{"formula": "TlSe-type InGaTe2", "sg": "I4/mcm", "xc": "r²SCAN", "atomic volume [Å³/atom]": 31}